DFT results

amorphous InGaZnO<sub>4</sub> with 6.9 OH per 100 Å² of surface, reaction [C4H9S]* + HfCl4 → Cl* + [C4H9S]HfCl3 at a full inhibitor layer of butanethiol (bound by BuSH + OH* → C4H9S* + H2O; 5.2 per nm²), surface cell area 1.16 nm², p = 10 Pa by transition-state theory on HSE06-D3(BJ)//r2SCAN+rVV10 (remark: not checked against measurements; from a constrained structure, not a true saddle; in the adsorbed product the ligand only bridges to the surface; one patch of a glass that a learned potential made; the slab has a lower form; with estimated vibrations) => log10 of the back-reaction rate constant in s⁻¹ at 250 °C 6.0
amorphous SiO2 with 4.1 OH per nm², reaction O-[C5H13O2Si]* + RuCp2 → O-Ru(C5H5)* + [C5H13O2Si]C5H5 (RuCp2 = bis(cyclopentadienyl)ruthenium) at a full inhibitor layer of trimethoxy(propyl)silane (bound by Si(nPr)(OMe)3 + H* → SiC5H13O2* + CH4O; 2.8 per nm²), less one molecule per cell,, 1.45 nm² cell by rev-vdW-DF2//r2SCAN+rVV10 (remark: not checked against measurements; a higher saddle may lie on the way; from a constrained structure, not a true saddle; one patch of a glass that a learned potential made; the slab has a lower form) => E<sub>TS</sub> − E(separated reactants) 3.17 eV, activation barrier from the adsorbed state 3.83 eV
clean Ru(0001), (cyclopentadienyl)tris(dimethylamido)hafnium adsorbed on a full inhibitor layer of HCOOH (bound by HCOOH → CHO2* + ½ H2; 7.6 per nm²), less one molecule per cell,, 1.57 nm² supercell by optB88-vdW//r2SCAN+rVV10 (remark: not checked against measurements) => non-dissociative adsorption energy (negative if bound) -1.20 eV
Rh cluster of 4 atoms on the Si(111) surface, each top Si site bearing a single CH<sub>3</sub>, lowest-energy geometry found, no chemical reaction with the support by rev-vdW-DF2 (remark: the same calculation in r2SCAN+rVV10 missed its lab check; rests on an intact structure that is metastable against reacting with the surface) => E/atom above the bulk metal 3.05 eV, per-atom atomisation energy of the adsorbed cluster into gas-phase atoms, leaving the clean slab 3.06 eV, energy required to break up into separate 2- and 2-atom clusters on the surface 2.27 eV